wet-etch step in which aqueous OH⁻ breaks the Ge-Sn bond of the GeSn cluster model GeH2(OH)-SnH3, 3 further explicit waters, etchant at 1 mol/L, direct path with no adduct
functional: r2SCAN-D4/SMD//B3LYP-D4
remark: this method missed its lab check
Gibbs energy of the reactant complex relative to the separated reactants (25 °C): 8.3 kJ/mol
Gibbs energy of the first transition state relative to the separated reactants (Ge-O forms, Ge-Sn breaks and H transfer, 25 °C): 70.3 kJ/mol
Gibbs energy of the intermediate relative to the separated reactants (with the bond broken and a new group on the center, 25 °C): 16.9 kJ/mol
Gibbs energy of the second transition state relative to the separated reactants (H transfer, 25 °C): 58.6 kJ/mol
Gibbs energy of the product complex relative to the separated reactants (25 °C): 17.6 kJ/mol

scission of TiI4* into TiI3* and I* on γ-TiAl(110) terminated by Al
functional: RPBE//rev-vdW-DF2
remark: this method puts whole depositions too far uphill; may include the slab's own magnetism; an adsorbed state has a lower form, perhaps behind a barrier
reaction energy (each species adsorbed separately): -1.08 eV

gaseous B(tBu)Cl2
functional: PBE0-D3(BJ)
B-C distance (centre to ligand): 1.572 Å
B-Cl distance (centre to ligand): 1.753 Å
intrinsic atomic orbital charge on the central B: 0.22 e
Bader charge on the central B: 1.99 e

bare C54-TiSi2(001), F atom (bonded to Ti of the surface) of adsorbed atomic F, coverage 0.64 per nm²
functional: RPBE ΔSCF on r2SCAN+rVV10 geometries
remark: not checked against measurements; the thin slab distorts; the surface is metastable, as it has a lower form
core-level F 1s binding-energy shift (relative to F bonded to H in gaseous HF, after adding the adsorbate-free surface's work function): -6.90 eV